At the SG4 level, tetragonal CsKTe (cesium potassium telluride) in P4₂/mmc shows a second-order elastic constant C13 of 7.76 GPa, a second-order elastic constant C33 of 19.16 GPa, a second-order elastic constant C44 of 3.16 GPa, a Hill-averaged Poisson ratio of 0.338, a longitudinal sound velocity vl (polycrystalline) of 2.344 km/s and a vt (polycrystal) of 1.158 km/s.
According to PBEsol, GaAl5N5As in R3 has a second-order elastic constant C13 of 81.92 GPa, a second-order elastic constant C33 of 292.7 GPa, a second-order elastic constant C44 of 74.99 GPa, a Hill-averaged Poisson ratio of 0.269, an empirical Vickers hardness estimate of 13.10 GPa and a longitudinal sound velocity vl (polycrystalline) of 8.319 km/s.